DFT results

- tetragonal AgAuSn4 (P4/mmm): PET-OMat-S (machine-learned potential) frequency of the lowest Γ-point optical mode (negative values denote imaginary frequencies) 26.42 cm-1
- orthorhombic ZnV2O6 (Amm2), +2% biaxial strain in the (001) plane: r²SCAN energy difference ΔE with respect to the unstrained lattice 6.116 meV per atom, average in-plane stress (tensile positive) 3.291 GPa
- cubic CuPbBi (F-43m): r²SCAN (remark: without LO-TO splitting) ω_max(Γ) 93 cm-1
- hexagonal HfTaNi6 (P-6m2): MS1 mean density of states in a window of roughly ±0.2 eV centred on EF 0.449 states/eV per atom
- trigonal KGeO6I (P312), +2.4% uniaxial strain along [1-100]: PBEsol0 calculated bandgap 5.54 eV
- tetragonal Sc2Hf2BiSb (I4mm): r²SCAN density 9.250 g/cm3, mean nearest-neighbour distance 2.972 Å, cell parameter a 4.183 Å, cell length c 15.96 Å, average distance from the Hf site to its 12 nearest neighbors 3.161 Å
- monoclinic Hf2Pt2Se7Te (Pm): rVV10 volume 24.5 Å³/atom
- rhombohedral Al5PBi2Sb2 (R3m): MS-B86bl (remark: doubtful: the gap is so narrow that the bands may be inverted) conduction-band effective mass 0.10 mₑ
- orthorhombic Bi2O2S (Pnnm), at 12 GPa: LAK calculated bandgap 1.51 eV
- L21 MnCo2Al, -1.2% biaxial strain in the (111) plane: r²SCAN frequency of the lowest Γ-point optical mode (negative values denote imaginary frequencies) 251.3 cm-1
- tetragonal LiIn2AsS2 (I-4m2): DFT-LDA calculated smallest valence-to-conduction band gap at the same k-point 0.511 eV
- Mg3Se2Te (Imm2): GGA-PBEsol E_form -1.07 eV per atom